DFT results

| formula | symmetry | system | theory | remark | result |
|---|---|---|---|---|---|
| hexagonal BN | - | defect pair of boron-site silicon and nitrogen-site oxygen, at the measured lattice, charge +1, spin 1/2, about Cs symmetry, nucleus: B with 3 N at 1.42 to 1.47 Å, 2.65 Å from the atom with the most spin, mean of 2 alike | PBEsol on HSE06 geometries | - | isotropic ¹¹B hyperfine coupling constant -1.02 MHz; b(¹¹B) (A∥ = a + 2b) 0.72 MHz; boron-11 quadrupole coupling constant (QCC) 3.41 MHz; Voronoi atomic spin population ρ 0.007 electrons |
| α-cristobalite SiO2(101) with 4.9 single silanols per nm² | - | band of the Si-O stretch of OH bonded to Si (mixed with the bend of OH bonded to Ge; motion of the slab's own bonds; 4 modes per cell) at the reacting site before the step Ge-O-H* + Hf(NMe2)4 → Ge-O-Hf(NMe2)3* + HNMe2 (earlier: GeCl4 binds at O-H and loses Cl as HCl, then H2O replaces the grafted group's Cl with OH, releasing HCl (three times)), 1.6 nm² cell | r²SCAN+rVV10 | - | mean length of the bonds involved in the stretch 1.627 Å; longitudinal interatomic force constant (Cartesian IFC) of the bond 26.4 eV/Å²; portion of the band attributable to the stated motion 59 % |
| 4H-CSi | - | interstitial rhodium atom, 4H polytype, charge +2, spin 1/2, about Cs symmetry, nucleus: C with 4 Si at 1.91 to 2.01 Å and 1 Rh at 2.20 Å, 2.2 Å from the atom with the most spin, mean of 2 alike | DD-PBE0 on HSE06 geometries | - | ¹³C Fermi contact term a 8.51 MHz; anisotropic ¹³C HFC A_aniso (A∥ = A_iso + 2A_aniso) 2.10 MHz; Voronoi atomic spin population ρ 0.014 electrons |
| V_O defect in amorphous InGaZnO4 generated with a cooling rate of 270 K/ps | - | mean across sites | DFT-HSE06 | a learned potential made the glass; not checked against measurements; the RPA puts such levels lower in energy; some of its traps are shallow in r2SCAN, and may ionise in a larger cell | E_CBM - E(+2/0) -0.12 eV; EC − ε(+2/0) after any downhill hop in each charge state -0.14 eV |
| H-saturated Ge(100)-(2×1) dimer surface, one H per dimer atom | - | reaction Ge-H* + WF6 → Ge-F* + WHF5 (ligand's swap with surface hydrogen), surface supercell of 1.28 nm² | r²SCAN+rVV10 | - | ZPE correction to the activation barrier, relative to the adsorbed state 0.04 eV; ZPE contribution to the saddle-point energy relative to the separated reactants 0.04 eV; zero-point energy correction to the adsorption energy before reaction 0.00 eV; ZPE(separated products) − ZPE(separated reactants) 0.03 eV |
| otherwise H-covered Si(001)-2×1 with rebonded SB steps | - | reaction In(CH3)3(g) → In(CH3)2* + CH3* (dissociative adsorption) at two neighbouring rebonded atoms at a step's foot (bare Si and bare Si), 4.73 nm² cell | transition-state theory on rev-vdW-DF2//r²SCAN+rVV10 | r2SCAN+rVV10 missed its lab check on barriers; a barrierless path may exist; a lower path may exist | log10(k/s⁻¹) from the adsorbed state at 1000 °C 11.5 |
| amorphous SiO2 containing one OH for every six silicon atoms (simulated as Si36O75H6) | - | reaction Si-OH + HBr → Si-Br + H2O of one molecule with one Si-OH bond, at one 1.61 Å bond picked as typical, with the attacked Si bonded to 4 O, and the leaving O to 1 H and 1 Si at an angle of 120° to the bond, in the product | r²SCAN+rVV10 | the glass is a bond-switching model | Bader charge on the attacked Si atom 3.15 e; net atomic charge of the molecule's Br from Bader analysis -0.68 e |
| the fourth transition state in the aqueous cleavage of the Ga-O bond of Ga(OH)2(H2O)-OSi(OH)3 (a cluster model of a silicate of Ga) by H3PO4 | - | 3 further explicit waters, etchant at 1 mol/L, a path on which the metal first binds the new group; at this point: Ga-O breaks | ωB97M-V/SMD//B3LYP-D4 | - | Wiberg bond index of the Ga–O bond to the leaving group 0.10; intrinsic atomic orbital (IAO) charge on the Ga center 1.38 e; intrinsic atomic orbital (IAO) charge of the departing oxygen -0.90 e |
| outward F diffusion at the C49-TiSi2(021) surface with Si termination | - | axes a < c < b, 1.2 F atoms/nm², from its most stable site up to 2.37 Å deep to that on the surface | rev-vdW-DF2 | not checked against measurements; the real surface would probably be partly covered by its own adatoms; a host atom moved far off its site; metastable, as a structure with a displaced host atom lies lower | overall energy barrier without zero-point correction 0.31 eV; barrier zero-point correction ΔZPE -0.01 eV; frequency factor at 300 °C 4.9e+12 s⁻¹ |
| AlN | - | defect pair of aluminum-site lithium and nitrogen-site carbon, charge 0, spin 1/2, about Cs symmetry, nucleus: N with 4 Al at 1.88 to 1.92 Å, 3.3 Å from the atom with the most spin, mean of 2 alike | r²SCAN on HSE06 geometries | this charge is never the stable one; in a test radical the isotropic part was over 25% off the all-electron value | a_iso(¹⁴N) 5.10 MHz; axial part b of the ¹⁴N hyperfine interaction (A∥ = a_iso + 2b) 1.94 MHz |
| a shorted capacitor of tetragonal (P4mm) KNbO3 (001) between Au(001) electrodes | - | 16 cation planes thick, ending in NbO2 below and KO above, fcc Au strained to fit the film, abrupt single-domain model, polarized toward the top interface, reached by spontaneous reversal from the opposite polarity, planes counted from the interface that the polarization points away from | r²SCAN+rVV10 | not checked against measurements | out-of-plane polar cation–anion displacement in cation layer 7 0.20 Å; out-of-plane polar cation–anion displacement in cation layer 8 0.15 Å; out-of-plane polar cation–anion displacement in cation layer 9 0.20 Å; out-of-plane polar cation–anion displacement in cation layer 10 0.15 Å; out-of-plane polar cation–anion displacement in cation layer 11 0.20 Å; out-of-plane polar cation–anion displacement in cation layer 12 0.15 Å |
| a single Os adatom on Au(100) | - | - | r²SCAN+rVV10 | - | closest Au separation at the diffusion saddle point (lowest-barrier hop) 2.53 Å; adatom height at the transition state of the easiest hop, relative to the clean surface's outermost atom 1.88 Å; Bader charge at the saddle point of the lowest-barrier hop 0.26 e; abs(ms) of the adatom from Hirshfeld partitioning, saddle point of the lowest-barrier hop 3.22 μ_B |
| ordered Ga0.5Al0.5Sb | P-4m2, tetragonal | aluminum-site rhenium, ordered alloy | r²SCAN+rVV10 with HSE06 band edges | spin-orbit coupling matters here, and is left out; less sure for a partly filled d or f shell | E(+1/0) - E_VBM 0.21 eV; E_CBM - E(+1/0) 0.88 eV |
| bare Ru(0001) surface | - | band of the rock of CH3 bonded to N (mixed with the antisymmetric N-C stretch of CH3 bonded to N; the 3rd highest in wavenumber of 4 such; one mode per cell) at the reacting site after the step Ta(NMe2)5 → Ta(NMe2)4* + NMe2*, simulation cell of 1.0 nm² | rev-vdW-DF2 | not checked against measurements; the product may have lower forms | out-of-plane IR intensity per cell 0.1 km/mol |
| rhombohedral BaO3Ti | - | titanium-site sodium | r²SCAN with HSE06 band edges | the host's gap is unsure; the carriers probably lie mostly on the host's atoms | E(-1/-3) - E_VBM 0.85 eV; E_CBM - E(-1/-3) 3.11 eV |
| amorphous oxide of In and Zn in the atomic ratio 2:1 | - | O atom (neighbours Zn at 2.06 Å (which has 4 O), In at 2.12 Å (5 O), In at 2.16 Å (5 O), In at 2.52 Å (6 O); 1.9 Å from the defect) at an O vacancy (charge +2; the missing O was bonded to 3 In; nearest metals In at 1.9 Å, In at 2.2 Å, In at 2.5 Å, In at 3.0 Å and In at 3.2 Å) | r²SCAN with half a core hole | such values missed their lab check; a learned potential made the glass | O K-edge NEXAFS onset shift referenced to the same atom without the defect -0.43 eV; defect-induced shift of the same atom's O K-edge absorption centroid -0.13 eV |
| rutile GeO2 | - | germanium-site copper, charge -2, spin 1/2, about C2h symmetry, nucleus: Ge with 6 O at 1.79 to 1.93 Å, 3.44 Å from the atom with the most spin, mean of 4 alike | PBEsol on HSE06 geometries | - | nuclear quadrupole coupling constant CQ of ⁷³Ge 35.3 MHz; Voronoi atomic spin population ρ -0.003 electrons |
| fluorine-passivated anatase TiO2(101), 5.2 terminal + 5.2 bridging F per nm² | - | C atom (bonded to 3 H and C) of intact adsorbed EtOH, surface coverage 0.86 nm⁻² | r²SCAN ΔSCF on r²SCAN+rVV10 geometries | its lab check passed, but had no case like this | C 1s core-level binding energy (CLBE, from the surface's pre-adsorption vacuum level, aligned to one measured peak) 291.23 eV |
| dissociation of adsorbed Si2H6 into adsorbed SiH3SiH2 and H on F-precovered Ir(211) (12.8 F atoms per nm²) | - | A = 1.09 nm² | rev-vdW-DF2 | this method missed its lab check on clean surfaces' barriers; the layer rearranges into a higher form than its reference, and a lower one may exist; an adsorbate has partly split; an adsorbed state may be short-lived; the barrier may be too low, as DFT didn't follow the whole path; an earlier saddle may be higher | activation energy of the reverse reaction from the separately adsorbed products 1.41 eV |
| Si2N2O | Cmc21 | Co on Si's site, net spin 5 μB at charge 0 and 4 μB at charge -1 | DFT-HSE06 | such values missed their lab check | emission linewidth at 0 K for electron capture by the 0 charge state 0.55 eV |
| interstitial F at the coincidence interface of Si-terminated NiSi2(111) with N-terminated TiN(111) | - | one solute atom per 0.88 nm², matched at 7:12 surface cells, rotated by 10.9°, TiN strained by -2.8% and -2.8% | DFT-r2SCAN | not checked against measurements; an idealized interface, with no sites tried inside the TiN; the fracture surfaces are metastable; the conductor would break within itself first | interstitial-solute segregation energy to the NiSi2 fracture surface from bulk NiSi2 (negative for favorable segregation) -4.53 eV |
| amorphous oxide of In and Zn in the atomic ratio 1:2 | - | Zn atom (bonded to 4 O; 3.43 Å from the defect) at interstitial H (charge -1; as a hydroxyl; nearest metals Zn at 2.5 Å, Zn at 2.7 Å, In at 2.8 Å, Zn at 2.8 Å and In at 3.1 Å) | HSE06 on r²SCAN geometries | such values missed their lab check; a learned potential made the glass; it may ionize in a larger cell; metals trap two of the electrons, and in HSE06 such forms are almost never as stable as charge +1; includes a lasting rearrangement of the glass | ⁶⁷Zn quadrupolar coupling constant C_Q 21.8 MHz |
| adsorbed Au monomer on Rh(111) stretched biaxially by 1.5% | - | - | transition-state theory on r²SCAN+rVV10 with PBEsol's prefactor | not checked against measurements; the slab's magnetism may be an artefact | jump rate per path along the easiest diffusion direction at 25 °C 6.2e+09 s⁻¹; jump rate per path along the easiest diffusion direction at 100 °C 1.8e+10 s⁻¹ |
| reaction NiCl* → Ni* + Cl* on Ni/Si-terminated NiSi(010) (axes b < a < c) | - | - | RPBE//rev-vdW-DF2 | this method puts whole depositions too far uphill | reaction energy with each species adsorbed separately -0.18 eV |
| Ga2O3 (amorphous) | - | O atom (bonded to 3 Ga; 1.94 Å from the defect) at interstitial H (charge -1; as a hydroxyl; nearest metals Ga at 2.5 Å, Ga at 2.5 Å, Ga at 2.8 Å, Ga at 2.9 Å and Ga at 3.1 Å) | LAK on r²SCAN geometries | such values missed their lab check; a learned potential made the glass; metals trap two of the electrons | C_Q(¹⁷O) 4.61 MHz |
| CH2CHCH2 on IrSi(011) (axes b < a < c), Si termination, precovered with 15.3 Si per nm² | - | A = 1.57 nm² | rev-vdW-DF2 | the surface itself rearranges; an adsorbed state may be short-lived; the layer is metastable | Bader net charge Q_ads -1.74 e; Δφ on adsorption -0.30 eV; harmonic ν_max of the adsorbate 2993 cm^-1 |
| aqueous equilibrium [Hg(SO4)(H2O)5] + SO4²⁻ ⇌ [Hg(SO4)2(H2O)4]²⁻ + H2O | - | ligand, in any protonation state: sulfate | ωB97M-V/C-PCM//B3LYP-D4 with no outer waters | the same calculation in ωB97M-V/SMD missed its lab check | log10 K_assoc at T = 25 °C 12.7 |
| a free-standing (110) film of 6 cation layers cut from tetragonal (P42/nmc) HfO2 | - | indexed on a 3.6 × 3.6 × 5.2 Å cell, with 2 NH3 taken up on each face per 26 Å² cell | r²SCAN+rVV10 | not checked against measurements; it may have no barrier to the lower form; sensitive to the arrangement of H; only metastable; the k-mesh can miss a band edge | ionization energy averaged over both surfaces 4.87 eV; χ (mean of both faces) 0.75 eV; calculated Eg (counting any surface states) 4.11 eV |
| cristobalite-like GeSe2 | I-42d, tetragonal | interstitial manganese atom | r²SCAN+rVV10 with HSE06 band edges | a lower state may be missing; less sure for a partly filled d or f shell; a charge may not be stable | E(-2/-3) - E_VBM 2.31 eV; E_CBM - E(-2/-3) 0.06 eV |
| Cu | Fm-3m, cubic | under uniaxial tension along [211], all other stress components relaxed | DFT-PBEsol | not checked against measurements; in r2SCAN an instability sets in before the peak | engineering tensile strain at peak stress 20 % |
| amorphous oxide of Ga and Zn in the atomic ratio 2:1 | - | O atom (bonded to 3 Ga; 2.97 Å from the defect) at an O vacancy holding two H (charge 0; as two H on metals; the missing O was bonded to 2 Ga and 2 Zn; nearest metals Zn at 1.7 Å, Ga at 2.0 Å, Ga at 2.2 Å, Zn at 2.4 Å and Zn at 3.5 Å) | DFT-r2SCAN | such values missed their lab check; a learned potential made the glass | C_Q(¹⁷O) 5.37 MHz; electric field gradient asymmetry parameter 0.50 |
| AlRu | Pm-3m, cubic | vacancy-mediated titanium diffusion, initial configuration Ti on Ru site plus V(Ru), ground-state pair has Ti shifted to the Al site | PBEsol on r²SCAN geometries | not checked against measurements; the host rearranges differently round the pair and the lone vacancy | vacancy–solute binding energy, positive for attraction 0.53 eV |